C50H48N6S2 in P-1 by PBE0 -> calculated energy band gap 1.76 eV
C16H11N3 in P-1, under an applied pressure of 1 GPa by PBE0 -> calculated energy band gap 3.15 eV
VSn2TaO8 in Immm by HSEsol -> calculated energy band gap 2.08 eV
Fe2InSi in P4/mmm, spins ferromagnetic by DFT (r2SCAN) (remark: doubtful: it relaxed to a cell whose proportions differ from the given one's by over 8%) -> calculated energy band gap 0.00 eV
FrLiHgTe2 in I-4m2 by hybrid DFT (HSE06) -> calculated energy band gap 1.40 eV
Li2CdSiSe4 in Pmn2_1 by hybrid DFT (HSE06) -> calculated energy band gap 3.01 eV
Co3Cu in P-6m2 by DFT-PBEsol -> calculated energy band gap 0.00 eV
C26H12Br4GaS14 in P21/m, +0.8% biaxial strain in the (001) plane by HSE03 -> calculated energy band gap 0.00 eV
Cs2TeAt6 in I4/m, on the lattice of Rb2TeAt6 by r2SCAN+rVV10 -> calculated energy band gap 1.01 eV
Fr2AsOF5 in I4mm, -0.8% axial strain in the [110] direction by HISS -> calculated energy band gap 6.11 eV
ordered Sn0.5Si0.5O2 in Pmmm by PBE0 -> calculated energy band gap 4.32 eV
LiHg2GaTe4 in I-4 by r2SCANh -> calculated energy band gap 1.34 eV
C6H14S5 in C2, under an applied pressure of 3 GPa by MS-B86bl -> calculated energy band gap 4.06 eV
CAl4Cl6O in R3m, under an applied pressure of 0.5 GPa by DD-r2SCANH -> calculated energy band gap 4.59 eV
In3Al3P2As4 in P3m1, +0.75% biaxial strain in the (0001) plane by rSCAN -> calculated energy band gap 1.01 eV
RePt3 in P63/mmc by hybrid DFT (HSE06) -> calculated energy band gap 0.00 eV
Co7In in Fm-3m by DFT (LDA) -> calculated energy band gap 0.00 eV
Ti4Ge2SnPb in P2/m by MS0 -> calculated energy band gap 0.00 eV
C16H22O8 in P-1, under an applied pressure of 2 GPa by r2SCAN+D3(BJ) -> calculated energy band gap 2.85 eV
B6As5Sb in Pm, -3% equibiaxial strain in (100), other strain components zero by sX-LDA -> calculated energy band gap 0.89 eV
body-centered tetragonal NbO2 in I4_1/a by TASK -> calculated energy band gap 0.92 eV [observed: band gap 0.88 eV]
Ca2LaNbO6 in C2/m by sX-LDA -> calculated energy band gap 4.30 eV
NbSnS4 in Pmmn by HSE06+D3(BJ) -> calculated energy band gap 0.00 eV
ZnMoN2 in P-3m1 by hybrid DFT (HSE06) -> calculated energy band gap 0.00 eV
ordered In0.5Al0.5Te in Cm, +1.5% axial strain in the [100] direction by hybrid DFT (HSE06) -> calculated energy band gap 1.00 eV
Sc6TeSe4 in C2/m by HISS -> calculated energy band gap 0.00 eV
Cr3Si-type V3Ge, [001]–[110] shear strain: +2.25% by hybrid DFT (HSE06) -> calculated energy band gap 0.00 eV [observed: unstrained V3Ge (A15, Pm-3n): band gap 0 eV (a metal, no gap)]
Cu9In4 in P-43m, under an applied pressure of 7.5 GPa by OFR2 -> calculated energy band gap 0.00 eV
Cu2HfS2Se in C2/m by DFT-PBEsol -> calculated energy band gap 0.55 eV
Ta4Ir5P5 in I-4, under an applied pressure of 4 GPa by DFT-PBEsol -> calculated energy band gap 0.86 eV
C2H6Hg in P2_1/c by r2SCAN+D3(BJ) -> calculated energy band gap 4.60 eV
chalcopyrite AgAlTe2, under an applied pressure of 1.5 GPa by hybrid DFT (HSE06) -> calculated energy band gap 2.20 eV [observed: AgAlTe2 (I-42d) at ambient pressure: band gap 2.27 eV]